Ce3MgAlS7 in P6_3, calculated at 600 K | r2SCAN | third- to second-order force ratio F_3/F_2 in percent at classical thermal displacements: 25 | percent 4-phonon contribution to τ⁻¹ of heat-carrying phonons: 9 | coherences' conductivity κ_C as a percentage of total lattice thermal conductivity: 28